Task: estimate the GGA-PBEsol result for a neutral Cu antisite on the Cd site (CuCd) (site 1 of 2) in InCd2CuSe4 (Cm) (32-atom cell, μ_i = μ_i(pure element)).
Answer: ΔE_f 1.02 eV

Task: estimate the GGA-PBEsol result for a neutral Y-on-V antisite in YVN2 (P63/mmc) (32-atom cell, from the pure elements).
Answer: ΔE_f 0.71 eV

Q: What does MS-PBEl give for a neutral Pb vacancy in PbRu2ZrO6 (R3) (40-atom cell, from the pure elements) (remark: doubtful: it includes the strain energy of another functional's geometry)?
A: The ΔE_f is 0.27 eV.

Task: estimate the rMS-RPBEl result for a neutral Sc vacancy in Sc2IrNi3 (R-3m) (24-atom cell, from the pure elements) (remark: doubtful: it includes the strain energy of another functional's geometry).
Answer: ΔE_f 2.60 eV